DFT results

tantalum diboride (10-11) grown on Ba₃In₂O₆ (001)
functional: r²SCAN+rVV10
remark: this method failed a lab check: work of separation
separation work: 1.11 J/m2